β-Ge3N4 (P63/m) by r2SCAN => crystal density 5.254 g/cm^3, mean nearest-neighbour distance 1.836 angstrom, unit-cell edge length a 8.052 angstrom, length of lattice vector c 3.084 angstrom, shortest interatomic distance involving Ge 1.834 angstrom; vs experimental value: a = 8.032, c = 3.078 Å (β); Ge3N4 (hexagonal): density = 5.25 g/cm³ (powder, 298 K)
BSb (P63/mmc) by rev-vdW-DF2 => crystal density 4.785 g/cm^3, mean nearest-neighbour distance 2.157 angstrom, unit-cell edge length a 3.737 angstrom, length of lattice vector c 7.610 angstrom, Sb-site bond length averaged over the 3 nearest neighbours 2.157 angstrom
TaMoS3Se (P3m1) by PBE+D3(BJ) => crystal density 6.720 g/cm^3, mean nearest-neighbour distance 2.454 angstrom, unit-cell edge length a 3.259 angstrom, length of lattice vector c 12.14 angstrom, Mo-site bond length averaged over the 6 nearest neighbours 2.472 angstrom
Pb2NiWO6 (Fm-3m) by r2SCAN => crystal density 9.966 g/cm^3, mean nearest-neighbour distance 2.115 angstrom, unit-cell edge length a 7.947 angstrom, Pb-site bond length averaged over the 12 nearest neighbours 2.810 angstrom; vs experimental value: a = 7.977 Å (cubic perovskite, 298 K, synthesised at high pressure, X-ray powder diffraction)
KBiHf2O6 (Amm2), started as Cm by PBE => crystal density 7.985 g/cm^3, mean nearest-neighbour distance 2.155 angstrom, unit-cell edge length a 8.337 angstrom, lattice constant b 5.833 angstrom, length of lattice vector c 5.996 angstrom, shortest interatomic distance involving Bi 2.170 angstrom
SbB2N3 (Fmm2) by rev-vdW-DF2 => crystal density 4.598 g/cm^3, mean nearest-neighbour distance 1.556 angstrom, unit-cell edge length a 2.697 angstrom, lattice constant b 6.214 angstrom, length of lattice vector c 15.98 angstrom, Sb-site bond length averaged over the 3 nearest neighbours 2.110 angstrom
TiNi2Cu (Fm-3m) by PBEsol => crystal density 8.083 g/cm^3, mean nearest-neighbour distance 2.481 angstrom, unit-cell edge length a 5.729 angstrom, Cu-site bond length averaged over the 8 nearest neighbours 2.481 angstrom
AlInO3 (R3c) by PBEsol => crystal density 6.171 g/cm^3, mean nearest-neighbour distance 1.935 angstrom, unit-cell edge length a 5.151 angstrom, length of lattice vector c 13.34 angstrom, Al-site bond length averaged over the 6 nearest neighbours 1.939 angstrom